First-principles data

Compound & Space group & System & Theory & Remark & Result \\
\hline
Zn$_{2}$Sn$_{2}$SbP$_{3}$ & C2, no. 5 & Ga in an interstitial position ($\mathrm{Ga_{i}}$) & the study of a defect (r2SCAN+rVV10, against HSE06's band edges) & - & defect's formation energy in mid-gap, under the growth that favours it 2.56 eV; interstitial's formation energy in mid-gap, from its element 2.01 eV \\
ordered Hg$_{0.25}$Zn$_{0.75}$Te (110) surface & I-42m, no. 121 & - & r2SCAN meta-GGA & - & surface energy 0.3 J/m² \\
Pt4Ge & Cmmm & - & r2SCAN meta-GGA & - & shear modulus 57 GPa; Young's modulus 159 GPa \\
CaThSb$_{2}$ & R-3m, no. 166 & - & r2SCAN+rVV10 & - & net magnetic moment 0.0 μB per atom \\
W3Fe3N & Fd-3m & - & r2SCAN meta-GGA & - & volume 12 Å³ per atom \\
BiTa3O9 & P21/m & (10-2) surface & HSE06, as a correction to r2SCAN+rVV10 & about 0.7 eV more on a face of like energy & ionisation energy by HSE06 7.93 eV; electron affinity by HSE06 3.65 eV \\
HfTi$_{2}$N$_{2}$ & Immm, no. 71 & - & r2SCAN+rVV10 & - & bulk modulus 217 GPa \\
ScAsO$_{3}$ & R3m, no. 160 & - & r2SCAN meta-GGA & - & bulk modulus 93 GPa \\
Rb$_{2}$U$_{3}$O$_{8}$(TeO$_{3}$)$_{2}$ & P-1, no. 2 & - & r2SCAN meta-GGA & - & formation energy -2.6 eV per atom \\
Sr$_{3}$Al$_{2}$As$_{4}$ (201) surface & C2/c, no. 15 & - & r2SCAN meta-GGA & - & surface energy 0.7 J/m² \\
CdSnGeAsP & P1 & - & HSE06 hybrid DFT & - & calculated band gap 0.7 eV \\
ordered In$_{0.125}$Ga$_{0.875}$N & Cm, no. 8 & - & the study of doping limits (r2SCAN, against HSE06's band edges) & - & n-type doping limit below the conduction-band bottom -1.16 eV; p-type doping limit above the valence-band top -0.01 eV; higher doping limit -0.01 eV \\
Y$_{5}$V$_{2}$O$_{12}$ & P-1, no. 2 & - & r2SCAN+U & - & largest atomic moment 0.40 μB; magnetisation 0.00 T; lead of parallel spins over the best other order -4 meV per magnetic atom \\
MgCu$_{2}$Ga$_{3}$ (103) surface & Immm, no. 71 & - & r2SCAN meta-GGA & - & surface energy 1.0 J/m² \\
Cu$_{2}$CdSnSe$_{2}$S$_{2}$ & C2, no. 5 & - & HSE06 hybrid DFT & - & volume 23 Å³ per atom \\
FGT (0001) surface & P6$_{3}$/mmc, no. 194 & - & r2SCAN+rVV10 & - & work function 4.6 eV \\
Ca$_{2}$PaP$_{3}$ & C2/m, no. 12 & - & HSE06 hybrid DFT & - & calculated band gap 1.5 eV \\
ScRuSn & I4/mmm, no. 139 & - & r2SCAN meta-GGA & - & bulk modulus 93 GPa \\
ZrRhSi & Pnma & - & r2SCAN meta-GGA & - & density 7.69 g/cm³; energy above competing phases -81 meV/atom; cohesive energy 6.43 eV/atom; states at Fermi level 0.61 per eV per atom \\
Na4AlSnSi2O8(PO4) & Cc & no spin & r2SCAN meta-GGA & - & calculated band gap 4.4 eV \\
Ni$_{4}$Cu$_{3}$Si & I4/mmm, no. 139 & - & r2SCAN, from the Fermi surface & - & mean plasma frequency 5.39 eV \\
aluminium arsenate & I-4, no. 82 & - & an optimally tuned hybrid with spin-orbit coupling & - & calculated band gap 8.9 eV \\
LaCo$_{4}$B & P6/mmm, no. 191 & - & r2SCAN meta-GGA & - & elongation of the equilibrium shape 1.01; flatness of the equilibrium shape 1; share of the equilibrium shape on its main form of face 43 %; mean surface energy of the equilibrium shape 1.73 J/m²; formation energy of a 5 nm particle 0.075 eV per atom; sphericity of the equilibrium shape 0.97 \\
La$_{4}$B$_{6}$O$_{15}$ & C2/c, no. 15 & - & HSE06 hybrid DFT & - & calculated band gap 6.5 eV \\